Calculated properties

An inhibitor layer of FC6H4NH2 (bound by FC6H4NH2 + OH* → C6H5NF* + H2O) on amorphous HfO₂ film surface with an areal OH density of 6.7/nm² (A = 1.19 nm², θ = 0.8 molecules nm⁻²) was studied in r2SCAN+rVV10 (remark: one patch of a glass that a learned potential made), where its van der Waals surface coverage equals 0.29, its maximum gap diameter, d_max equals 7.8 Å and its average adsorbate height above the surface (to the top atom of each molecule) equals 3.0 Å.
Tricarbonyl(trimethylenemethane)ruthenium adsorbed on (101) surface of α-cristobalite SiO₂ at a coverage of 4.9 NH₂ nm⁻² (in-plane cell area 1.63 nm²) was studied in transition-state theory on optB88-vdW//r2SCAN+rVV10 (remark: not checked against measurements; the slab has a lower form; the surface is metastable, as it has a lower form), where its activation energy of non-dissociative desorption at 250 °C (Arrhenius) equals 0.57 eV, its log10 of the molecular desorption rate constant in s⁻¹ at 150 °C equals 10.1, its log10 of the molecular desorption rate constant in s⁻¹ at 250 °C equals 11.4, its log10 of the molecular desorption rate constant in s⁻¹ at 350 °C equals 12.3 and its log10 of the molecular desorption rate constant in s⁻¹ at 450 °C equals 12.9.